Simulation summary

lead zirconium titanium oxide Pb₂ZrTiO₆ (No. 160), vanadium dopant on a Zr site
functional: r2SCAN
net atomic charge of V from Bader analysis, defect charge state +1: 2.31 e
net atomic charge of V from Bader analysis, defect charge state 0: 2.14 e
net atomic charge of V from Bader analysis, defect charge state -1: 1.93 e
net atomic charge of V from Bader analysis, defect charge state -2: 1.67 e

titanium nitride TiN (No. 225), Na diffusion by exchange with a vacancy, on the Ti sublattice, in a pair with one Ti vacancy
functional: RPBE on r2SCAN geometries
remark: not checked against measurements; activation energies built on it missed their lab check
E_m (3D): 3.49 eV
E_saddle,max (solute hops) − E_min (solute–vacancy pair): 2.27 eV

H-covered (0001) surface of 4H-SiC, reaction SiH3(g) + H* → SiH4(g) (abstraction by a radical) at a surface Si atom, periodic surface cell, 0.98 nm²
functional: transition-state theory on RPBE//r2SCAN+rVV10
remark: r2SCAN+rVV10 missed its lab check on barriers; a barrierless path may exist
log₁₀ of the rate of crossing the barrier from the gas, per free site, in s⁻¹, at p = 1 Torr and T = 1100 °C: 4.3

InMe3 adsorbed on hydroxylated α-Al2O3(0001), with 15.3 bridging OH per nm², molecularly adsorbed at 0.73 per nm²
functional: HSE06-D3//r2SCAN+rVV10
remark: not checked against measurements
E_ads (negative for stable adsorption): -1.35 eV